Simulation summary

GGA-PBEsol predicts that Al4Cu4NiCo (Cm) (+0.5% uniaxial strain along [001]) has a volume of 12.9 Å3/atom.
mBEEF predicts that Ti2HfS6 (C2/m) has a calculated lowest direct bandgap of 0.647 eV.
optB88-vdW gives Cu4KRbCl4I2 (Pm) (+4.5% biaxial strain in the (100) plane, other dimensions held) a calculated lowest direct bandgap of 2.110 eV.
WC gives ZnHf5 (P4/mmm) a formation energy per atom of -0.07 eV atom⁻¹.
LDA gives CoV (P4/nmm) a density of states within about 0.2 eV of the Fermi energy of 1.263 states/eV per atom, an average band velocity magnitude at E_F of 1.655 10⁵ m/s, a spin polarization near E_F of -49.99 % and a largest local spin magnetic moment μ_spin of 0.840 Bohr magnetons.
r²SCAN gives Cd5Zn2Se2Te5 (R3m) (+1.6% uniaxial strain along [0001]) a calculated lowest direct bandgap of 0.564 eV.
GGA-PBEsol gives RuIr3O8 (Immm) (+1% uniaxial strain along [100]) a volume of 10.5 Å3/atom.
GGA-PBEsol predicts that Li2Na2Rb2SbP (Pm) has a strong optical absorption onset E_onset at 10 μm⁻¹ of 1.757 eV, a reflectivity at 589 nm of 35.35 %, a n(589 nm) of 3.541, an extinction coefficient at 589 nm of 1.135, a n(193 nm) of 0.883 and an extinction coefficient at 193 nm of 0.984.
r²SCAN predicts that SrAg2O2 (P-3m1) has a formation energy per atom of -1.19 eV atom⁻¹.
HSE06 predicts that MgLi2SiS4 (I-4) (+2% biaxial strain in the (001) plane) has a lattice parameter along the a axis of 5.697 Å, a c of 10.10 Å, a mass density of 1.972 g/cm^3, an average nearest-neighbor distance of 2.258 Å, a shortest Si nearest-neighbour distance of 2.130 Å and a first-shell Si bond distance (max.) of 2.130 Å.
WC gives cadmium germanium arsenide (Ama2) a volume of 25.4 Å3/atom.
r²SCAN predicts that NiFe2Hf3 (I4/mmm) has a volume of 15.4 Å3/atom.
GGA-PBEsol predicts that PdSrF6 (R-3) (remark: doubtful) has a hole effective mass (harmonic mean over directions) of 3.594 m_0.
r²SCAN predicts that Al3Cu2CoHfScLi (Pm) has a volume of 15.2 Å3/atom.
LDA predicts that InHf4C2As (P-6m2) has a density of states within about 0.2 eV of the Fermi energy of 0.411 states/eV per atom.
r2SCAN+D3(BJ) predicts that Pt2TiS5Se (Cm) (+1.5% uniaxial strain along [100]) has a first-shell Ti bond distance (max.) of 2.607 Å and a mean ε_trans of -0.298 %.
vdW-DF2 gives NiMgN (P4/mmm) an elastic stiffness c33 of 441.7 GPa, an elastic stiffness c44 of 39.09 GPa, a Poisson's ratio ν_H in the Hill approximation of 0.287, a speed of sound (longitudinal, polycrystalline) of 6.787 km/s, a v_t (polycrystal) of 3.708 km/s and a Debye temperature from elastic constants of 531.9 K.
TPSS gives RuCo2IrSi4 (Pmmm) a calculated E_gap of 0.00 eV.
GGA-PBEsol gives GaNiHf (P-62m) (+3% uniaxial strain along [0001]) a volume of 15.0 Å3/atom.
rev-vdW-DF2 predicts that Al2Ir2Mg (Pmmn) (remark: doubtful: it includes the strain energy of another functional's geometry) has a formation energy per atom of -0.53 eV atom⁻¹.
PET-OMAD-S (machine-learned potential) gives AlIn3Ga4N6Sb2 (Pm) (remark: without LO-TO splitting) a maximum zone-center phonon frequency (no LO-TO splitting) of 689 cm⁻¹.
r²SCAN gives HfGeN2O (Cc) (-0.5% biaxial strain in the (001) plane) a calculated E_gap of 3.91 eV.
r2SCAN+D3(BJ) predicts that Nb2WS4Se2 (P3m1) (+1.5% biaxial strain in the (0001) plane) has a volume of 20.8 Å3/atom.
GGA-PBEsol gives cesium hexafluorostannate (Fm-3m) (on the lattice of Cs2GeF6) a minimum optical phonon frequency ω_min at the Γ point (imaginary modes negative) of 64.38 cm⁻¹, an orientationally averaged electronic relative permittivity ε_r,∞ of 2.218, a polarization-averaged long-wavelength refractive index of 1.489 and a signed birefringence (n_ε − n_ω) of 0.000.
r²SCAN gives BaSeP2O8 (C2/m) a volume of 13.8 Å3/atom.
GGA-PBEsol gives CuLi3Cl4 (R3m) a static ε_r of 5.1.
MS-PBEl predicts that wurtzite indium antimonide (P6_3mc) (+2.4% uniaxial strain along [0001]) has a calculated E_gap of 0.00 eV. In experiments on unstrained InSb (cubic, F-43m), the band gap is 0.18 eV (300 K).
r²SCAN predicts that Al2InScN4 (Cmmm) (at 3 GPa) has a calculated lowest direct bandgap of 3.173 eV.
GGA-PBEsol predicts that CrNa3O4 (I-42m) has a magnetic moment per atom of 0.12 μB/atom.
LAK predicts that Ti4MoCo3 (P4/mmm) has a calculated E_gap of 0.00 eV.
SevenNet-l3i5 (machine-learned potential) gives AlAu2BO4 (I-4) a formation energy per atom of -1.38 eV atom⁻¹.
PBEsol+SOC predicts that Au5Co4 (I4/mmm) (spins alternating (001) planes) has a magnetic moment per atom of 0.00 μB/atom.